Calculated properties

DFT (r2SCAN) gives KCdCrBr6 [P312] (-0.5% biaxial strain in the (0001) plane) a theoretical band gap of 2.21 eV.
DFT (LDA) gives In₂AsP [P4/mmm] a theoretical band gap of 0.00 eV.